Simulation summary

With DFT (r2SCAN), we obtain for Sn substituting for Rh at the Σ5 (310)[001] symmetric tilt grain boundary in RhAl with the CsCl structure (Rh substitutional site, 1.3 Å off the boundary plane, 1 solute/0.84 nm²) (remark: not checked against measurements) an E_seg relative to a substitutional site in bulk RhAl (negative if bound) of -2.96 eV.